## Zr3Bi2P (Cmcm)
r²SCAN results
bulk modulus K: 106 GPa